{"compound": "Ta₂Nb₂CN₃", "space_group": "P4/mmm", "system": "under 6 GPa", "method": "PBE", "calculated band gap [eV]": 0.0}
{"compound": "Sn4Ge2Se3Te3", "space_group": "P2/m", "system": "at 4 GPa", "method": "r²SCAN", "calculated band gap [eV]": 0.0}